{"compound": "Hf2GaSb3", "space_group": "P-4m2, no. 115", "system": "at 3 GPa", "method": "PBEsol", "atomic volume [Å³/atom]": 20.9}
{"compound": "LiAlTe2", "space_group": "I-42d", "method": "PBEsol", "lowest Γ-point phonon frequency excluding acoustic modes (imaginary reported as negative) [cm⁻¹]": 46.26, "Tr(κL)/3 at 300 K [W/mK]": 4.075, "300 K lattice thermal conductivity (LTC) transverse to the c axis [W/mK]": 3.676, "c-axis lattice thermal conductivity at 300 K [W/mK]": 4.872, "Tr(κL)/3 at 300 K with zero isotopic mass variance [W/mK]": 4.189}